Formula, Case, Functional, Remark, Result
"Hf₀.₅Zr₀.₅O₂ in the tetragonal P42/nmc structure with Sc replacing 6.25% of the cations, charge-balanced by vacancies on 1.56% of the O sites", "+3% biaxial strain relative to the polar phase's (111) plane, lowest-energy orientation for this phase, one Hf₁₅Zr₁₅Sc₂O₆₃ SQS cell", LDA, "not checked against measurements; the tetragonal cell is distorted, and is tetragonal only on average", mean optical permittivity 5.26
monoclinic (P21/c) Hf0.5Zr0.5O2 with Mg on 3.12% of the cation sites and compensating vacancies on 1.56% of the O sites, "clamped to the polar phase's (001) plane at -3% biaxial strain, in its own lowest orientation, one quasi-random Zr16Hf15MgO63 cell", PBEsol, not checked against measurements, calculated band gap (counting any defect levels) 3.69 eV